Computed values

Compound & Space group & Theory & Volume [Å³ per atom] \\
\hline
Zn$_3$CrZr$_4$ & P4/mmm & DFT-PBEsol & 18 \\
LiAlSe2 & I-42d & DFT-PBEsol & 23 \\
BaScAuTe3 & Cmcm & SevenNet-l3i5 (machine-learned potential) & 31 \\
PdPt$_6$V & P4/mmm & DFT-r2SCAN & 15 \\
ordered LaPd$_2$In$_{0.5}$Al$_{0.5}$ & P$\bar{3}$m1 & DFT-PBEsol & 21 \\
K$_2$CsI$_2$Br & Cmmm & r²SCAN+D4 & 47 \\
Hf2S2SeTe & Pm & PET-OMat-S+D3(BJ) (machine-learned potential) & 24 \\
GaSi$_3$C$_3$N & Pm & DFT-HSE06 & 10 \\
ordered W$_{0.5}$Mo$_{0.5}$S$_2$ & Cm & PET-OMat-S+D3(BJ) (machine-learned potential) & 18 \\
Cs2TiBr5I & I4mm & DFT-r2SCAN & 37 \\
Ni$_2$Co$_5$ & C2/m & EAM (force field) & 12 \\
BiLi$_2$RbCl$_6$ & R$\bar{3}$ & DFT-PBEsol & 29 \\